DFT results

Formula & Space group & Case & Functional & Remark & Result \\
\hline
Si3CGe2 & P3m1 & neutral Ge interstitial, 24-atom cell, from the pure elements & GGA-PBEsol & doubtful: the cells may differ in a second way, such as a distortion that only some of them made, so their differences needn't come from the stated change & E_form 0.24 eV \\
RaAgSF(100) surface & P4/nmm & film 8.6 angstroms in thickness & r2SCAN meta-GGA & - & specific surface energy 0.58 J m⁻² \\
intermetallic W2MoAl8 & C2/m & In_Al defect (next to 7 Al and 5 W), 1 out of 24 & GGA-PBEsol & - & substitution energy E_sub 1.20 eV \\
intermetallic Pd13Cu3 & Amm2 & - & SOGGA & - & density of electronic states g(E) within roughly 0.4 eV on either side of the Fermi level 1.482 states/eV per atom \\